{"compound": "Na3BiZn2O6", "space_group": "C2/m", "method": "DD-r2SCANH with spin-orbit coupling", "minimum direct energy gap less the fundamental gap with the dielectric-dependent hybrid DD-r²SCANH [eV]": 0.08}
{"compound": "orthorhombic KAsO3 (potassium metaarsenate)", "space_group": "Pbcn, No. 60", "method": "DD-r2SCANH with spin-orbit coupling", "minimum direct energy gap less the fundamental gap with the dielectric-dependent hybrid DD-r²SCANH [eV]": 0.00}
{"compound": "monoclinic LiSi2BO6", "space_group": "C2, No. 5", "method": "DD-r2SCANH", "minimum direct energy gap less the fundamental gap with the dielectric-dependent hybrid DD-r²SCANH [eV]": 0.00}
{"compound": "tetragonal YPaO4", "space_group": "P4/mmm, No. 123", "method": "DD-r2SCANH with spin-orbit coupling", "minimum direct energy gap less the fundamental gap with the dielectric-dependent hybrid DD-r²SCANH [eV]": 0.27}
{"compound": "rhombohedral BaMg(BF4)F3", "space_group": "R-3, No. 148", "method": "DD-r2SCANH with spin-orbit coupling", "minimum direct energy gap less the fundamental gap with the dielectric-dependent hybrid DD-r²SCANH [eV]": 0.00}
{"compound": "cubic Cs2LiScCl6", "space_group": "Fm-3m, No. 225", "method": "DD-r2SCANH with spin-orbit coupling", "minimum direct energy gap less the fundamental gap with the dielectric-dependent hybrid DD-r²SCANH [eV]": 0.00}
{"compound": "trigonal Li2Pd3O7", "space_group": "P3, No. 143", "method": "DD-r2SCANH with spin-orbit coupling", "minimum direct energy gap less the fundamental gap with the dielectric-dependent hybrid DD-r²SCANH [eV]": 0.03}
{"compound": "monoclinic Zn2(BO3)(OH)", "space_group": "P21, No. 4", "method": "DD-r2SCANH with spin-orbit coupling", "minimum direct energy gap less the fundamental gap with the dielectric-dependent hybrid DD-r²SCANH [eV]": 0.20}